ScPdGa, slab cut parallel to the (001) plane, ~8 Å thick, outermost Ga replaced by In; r²SCAN; work function Φ 4.44 eV
(11-20)-oriented Y4SeS2 surface (space group R-3m), 9.6 Å slab; r²SCAN; work function Φ 2.76 eV
(0001)-oriented Fe surface (space group R-3m), 7.7 Å slab; r²SCAN (remark: doubtful); work function Φ 5.21 eV; vs lab value: Fe (Im-3m): work function = 4.7 eV (approximate value, photoelectric)
RuTlOCl4, Te atom occupying a Cl lattice site (Te_{Cl}) in a sheet, on 1 of 16 sublattice sites; optPBE-vdW (remark: doubtful); work function Φ 6.43 eV
(010)-oriented Y2PtSi surface (space group Amm2), 9.9 Å slab; PBEsol; work function Φ 3.63 eV
(10-10)-oriented MgIn2P2 surface (space group P63/mmc), 10.2 Å slab; r2SCAN+D4; work function Φ 5.00 eV
Sc4Pt2CuZn, (11-20) film, about 9 Å thick ({110} on the underlying cubic axes), with Fe for the outermost Cu; HSE12s; work function Φ 3.65 eV
(100)-oriented MgCuZn2Se4 surface (space group I-42m), 5.6 Å slab; HSE06; work function Φ 3.92 eV
Sr2As (space group I4/mmm), (100) surface, 7.1 Å film; r2SCAN+D4; work function Φ 2.55 eV
K2Pd3Se4 (space group Fmmm), (110) surface, 10.9 Å film; HSE06; work function Φ 4.51 eV
(101)-oriented ZrNb2N surface (space group P4/nmm), 9.4 Å slab; MS-B86bl; work function Φ 3.58 eV
(001)-oriented IrPTe surface (space group P21/c), 9.1 Å slab; vdW-DF-C09; work function Φ 4.61 eV
(0001)-oriented Ta2Co3Au2 surface (space group R-3m), 19.9 Å slab; r²SCAN (remark: doubtful: the cells may be in different spin or electronic states, so their differences needn't come from the stated change); work function Φ 5.04 eV
WMo2Ge4Si2 (space group Fmm2), (100) surface, 9.2 Å film; r²SCAN; work function Φ 4.29 eV
ThPd2Ge2, slab cut parallel to the (100) plane, ~8 Å thick, outermost Ge replaced by Ga; PBEsol; work function Φ 4.15 eV
(11-20)-oriented Ni2Ga2Al surface (space group P-3m1), 4.0 Å slab; PBEsol; work function Φ 4.68 eV
(001)-oriented Pd4Te surface (space group P-421c), 11.5 Å slab; PBEsol; work function Φ 4.75 eV
(10-10)-oriented AgIn surface (space group P6/mmm), 13.1 Å slab; PBEsol; work function Φ 4.16 eV
(101)-oriented Ti5Se4 surface (space group I4/m), 12.9 Å slab; HSE06; work function Φ 3.41 eV
CoNiCu4 (space group P3m1), (11-20) surface, 6.2 Å film; AM05; work function Φ 4.14 eV
IrSn2, slab cut parallel to the (311) plane, ~8 Å thick; vdW-DF-cx; work function Φ 4.66 eV
(100)-oriented Pt3Pd7 surface (space group C2/m), 6.9 Å slab; MS-PBEl; work function Φ 4.65 eV
(100)-oriented W2IrRh surface (space group I4/mmm), 9.7 Å slab; PBEsol; work function Φ 4.74 eV
VSnS4 (space group Pmn21), 2D slab, 1-layer-thick film; LDA (remark: doubtful); work function Φ 6.08 eV